DFT results

## Ba3Al2S6 [C2/c]
r2SCAN and r2SCAN+rVV10 results
electronic contribution to the dielectric constant: 4.45
ionic dielectric constant: 6.72
refr. index: 2.11
birefringence: 0.067
below-gap reflectance: 0.127
electronic dipole polarizability: 37.5 Å³ per formula unit